DFT results

Task: estimate the MACE-MPA-0 (machine-learned potential) result for iodine at the tellurium position (next to 3 Ge and 3 Te) in GST124 (R-3m) (1 in 16).
Answer: energy of substitution -0.51 eV

Task: estimate the r2SCAN+D3(BJ) result for Ti substituting for Bi (next to 6 Te) in Bi2Sb4Se3Te6 (P3m1) (1 in 6) (remark: doubtful).
Answer: energy of substitution -1.20 eV